Calculated properties

compound & symmetry & case & theory & remark & γ$_{surf}$ [J m-2] \\
\hline
AlRu$_4$Ta$_3$ & P4/mmm, #123 & (110) face, slab thickness = 10.8 Å & hybrid DFT (HSE06) & doubtful: it includes the strain energy of another functional's geometry & 2.5 \\
Cu$_4$Ti$_3$Si$_2$ & P$\bar{6}$2m, #189 & (10$\bar{1}$0) face, slab thickness = 20.9 Å & DFT-PBEsol & - & 2.5 \\
WAs2 & C2/m & (010) surface, 8.2 Å film & hybrid DFT (HSE06) & doubtful: it includes the strain energy of another functional's geometry & 1.5 \\
Ga$_4$InAs$_5$ & I$\bar{4}$m2, #119 & (100) face, slab thickness = 6.1 Å & r2SCAN+rVV10 & - & 0.8 \\